Calculated properties

With r²SCAN+rVV10//rev-vdW-DF2, we obtain for CNC(CH2)NC on Ru(0001) with 7.9 preadsorbed CH per nm² (simulation cell of 1.02 nm² in the surface plane) (remark: the same calculation in rev-vdW-DF2 missed its lab check on clean surfaces; the layer rearranges into a lower form than its reference; the layer has a lower arrangement that the search missed) a formation energy relative to CH4(g), NH3(g) and H2(g) of 6.46 eV and a shift in adsorption energy vs. the clean surface (positive if weaker) of 0.62 eV.
Calculations on adsorbed CH2C(C)O on Mo(111) with r²SCAN+rVV10//rev-vdW-DF2 (remark: the same calculation in rev-vdW-DF2 missed its lab check) yield a formation energy relative to CH4(g), H2O(g) and H2(g) of 2.05 eV.